SrY$_{4}$Te$_{6}$ in Cmcm / r²SCAN+rVV10 / average Bader volume of Sr: 20.5 Å^3 / average Bader volume of Y: 16.9 Å^3 / average Bader volume of Te: 43.9 Å^3
avogadrite (potassium fluoborate) / r2SCAN / average Bader volume of K: 18.7 Å^3 / average Bader volume of B: 1.0 Å^3 / average Bader volume of F: 15.1 Å^3
HfZr$_{3}$C$_{2}$Se$_{2}$ in P3m1 / r2SCAN / average Bader volume of Hf: 12.7 Å^3 / average Bader volume of Zr: 13.1 Å^3 / average Bader volume of C: 15.3 Å^3 / average Bader volume of Se: 24.0 Å^3
NaGaPo$_{2}$ in I4/mcm / r²SCAN+rVV10 / average Bader volume of Na: 11.0 Å^3 / average Bader volume of Ga: 18.8 Å^3 / average Bader volume of Po: 46.0 Å^3
InCrS3 in Cmc21 / r²SCAN+rVV10 / average Bader volume of In: 17.5 Å^3 / average Bader volume of Cr: 10.2 Å^3 / average Bader volume of S: 25.0 Å^3
La$_{3}$Ni$_{4}$Al$_{2}$ in C2/m / r2SCAN / average Bader volume of La: 23.4 Å^3 / average Bader volume of Ni: 20.3 Å^3 / average Bader volume of Al: 13.7 Å^3
Rb$_{4}$PbO$_{3}$ in Pbca / r2SCAN / average Bader volume of Rb: 27.2 Å^3 / average Bader volume of Pb: 33.5 Å^3 / average Bader volume of O: 19.3 Å^3
Y$_{8}$Rh$_{3}$Pt$_{2}$ in Cmmm / r2SCAN / average Bader volume of Y: 17.6 Å^3 / average Bader volume of Rh: 32.6 Å^3 / average Bader volume of Pt: 40.9 Å^3